Calculated properties

1. wurtzite GaN, Mn_Ga–V_N center, charge +3, spin 2, about Cs symmetry, nucleus: Ga with 4 N at 1.92 to 1.98 Å, 2.97 Å from the atom with the most spin, mean of 2 alike: r²SCAN on HSE06 geometries (remark: the isotropic part lacks core polarization; in a test radical the isotropic part was over 25% off the all-electron value) Fermi contact term for ⁶⁹Ga 13.6 MHz, b(⁶⁹Ga) (axial hf term, A∥ = a + 2b) 1.32 MHz